Calculated properties

When LiGaS2 [P-3m1, trigonal] is calculated with rSCAN (remark: doubtful: it includes the strain energy of another functional's geometry), the E_form is -1.1 eV/atom.